AM05+U gives ScLaBiFeO6 [R3] (remark: not the ground state; doubtful: it includes the strain energy of another functional's geometry) a mixing energy relative to ScBi2FeO6 and ScLa2FeO6 in the R3 structure of 8.018 meV/atom.